Computed values

| compound | symmetry | theory | remark | GeSi2N4–HfSi2N4 mixing energy (Pm endmembers as reference) [meV atom⁻¹] |
|---|---|---|---|---|
| HfGeSi4N8 | Pm | GGA-PBE | doubtful: it includes the strain energy of another functional's geometry | 13.53 |